Simulation summary

r²SCAN gives Heusler LiNi2Ge a volume of 11.1 Å³ per atom. PBE predicts that hexagonal FeGe (P6/mmm) has a formation energy of -0.13 eV per atom. r²SCAN predicts that the lithium magnesium oxide Li2MgO2 (P2_1/c) has a volume of 9.3 Å³ per atom. r²SCAN predicts that a (112) slab of YPt2B2C (I4/mmm) has a work function of 4.34 eV. As measured, Sb (R-3m) has a cohesive energy of 262 kJ/mol (heat of atomization). As measured, Sb (grey, R-3m) has a density of 6.68 g/cm³ (293 K). PBE predicts that Sb (Im-3m) has a density of 7.42 g/cm³, an energy above competing phases of 239 meV/atom, a cohesive energy of 2.46 eV/atom and a states at Fermi level of 0.64 per eV per atom. r²SCAN predicts that CuPt-ordered GaAs0.5P0.5 has a density of 4.74 g/cm³ and a cohesive energy of 3.46 eV/atom. r²SCAN, from the Fermi surface predicts that the lanthanum aluminum germanide LaAlGe (P4_2mc) has a mean plasma frequency of 1.84 eV. PBE gives RbNa2I3 (P-3m1) a net magnetic moment of 0.00 μB per atom. PBE predicts that CeFe4Al8 intermetallic (I4/mmm) has a largest atomic moment of 1.53 μB, a magnetisation of 0.00 T, a size of the spin polarisation at Fermi level of 0.0 % and a lead of parallel spins over the best other order of -3 meV per magnetic atom. r²SCAN gives K7Ni2Cl4F7 (I4/mmm) a net magnetic moment of 0.00 μB per atom. r²SCAN+rVV10 predicts that the cesium zinc selenide Cs2Zn3Se4 (Ibam) has a net magnetic moment of 0.00 μB per atom. DD-RSH-CAM with spin-orbit coupling predicts that ordered Mg0.5Zn0.5Se (I-42d) has a calculated excess of the least direct gap over the band gap by DD-RSH-CAM of 0.00 eV. r²SCAN+U predicts that the cobalt oxide Co9O10 (C2) has a volume of 12.3 Å³ per atom. r²SCAN+U+rVV10 gives the lithium titanium chloride Li2TiCl4 (Imma) a density of 2.38 g/cm³ and an energy above competing phases of 6 meV/atom. r²SCAN+rVV10 predicts that K3CrS2F4 (P-1) has a largest atomic moment of 2.41 μB, a magnetisation of 0.00 T and a lead of parallel spins over the best other order of -6 meV per magnetic atom. r²SCAN+U predicts that Na2MnFeO4 (P2/m) has a formation energy of -1.90 eV per atom.